Within DFT (r2SCAN), an O atom (bonded to 3 In and 1 Zn; 3.68 Å from the defect) at interstitial H (charge -1; as a hydroxyl; nearest metals Ga at 2.2 Å, In at 2.6 Å, In at 2.6 Å, Zn at 2.9 Å and In at 3.4 Å) in amorphous InGaZnO4 (cooled at 270 K/ps) (remark: such values missed their lab check; a learned potential made the glass; it may ionize in a larger cell; metals trap two of the electrons, and in HSE06 such forms are almost never as stable as charge +1; the sign means little, as η is near 1) is found to have a ¹⁷O NMR quadrupolar coupling parameter C_Q of -2.32 MHz and an EFG asymmetry parameter η of 0.95.

Within LAK on r²SCAN geometries, an O atom (bonded to 3 In and 1 Ga; 3.65 Å from the defect) at an O vacancy holding two H (charge +2; as one H on metal and a hydroxyl; the missing O was bonded to 3 In; nearest metals In at 2.1 Å, In at 2.5 Å, Zn at 2.8 Å, In at 2.9 Å and Zn at 3.4 Å) in a-InGaZnO (In:Ga:Zn = 4:2:3) (remark: such values missed their lab check; a learned potential made the glass) is found to have a ¹⁷O NMR quadrupolar coupling parameter C_Q of 1.25 MHz.